First-principles data

Q: What does transition-state theory on r2SCAN+rVV10 give for PCl3 adsorbed on methylated a-SiO2 representing SiOCH, with surface densities of 2.8 nm⁻² for Si-CH3 and 1.4 nm⁻² for OH (A = 1.45 nm², P = 10 Pa) (remark: not checked against measurements; one patch of a glass that a learned potential made; the slab may have a lower form)?
A: The log10 θ_eq of the intact molecule at 250 °C, neglecting reactions is -8.0.